Simulation summary

Within DD-PBE0 on HSE06 geometries, a pair made of N at the C position and S at the C position (N_C–S_C) in 4H-silicon carbide (4H polytype, charge 0, spin 1/2, on the hexagonal site of C and the quasi-cubic site of C, about Cs symmetry, nucleus: Si with 4 C at 1.88 to 1.90 Å, 2.75 Å from the atom with the most spin) (remark: probably depends on the cell's size; rough, as it's sensitive to the k-mesh; the isotropic part lacks core polarization) is found to have a ²⁹Si Fermi contact term of -26.6 MHz and an anisotropic ²⁹Si hyperfine constant b (A∥ = a + 2b) of -1.85 MHz.
Within DD-PBE0 on HSE06 geometries, W on a lattice site (W_Si) in silicon-I (charge -1, spin 1/2, about D2d symmetry, nucleus: Si with 3 Si at 2.35 to 2.36 Å and 1 W at 2.41 Å, 2.41 Å from the atom with the most spin, mean of 4 alike) (remark: the isotropic part lacks core polarization) is found to have a ²⁹Si Fermi contact term of 33.5 MHz and an anisotropic ²⁹Si hyperfine constant b (A∥ = a + 2b) of 0.52 MHz.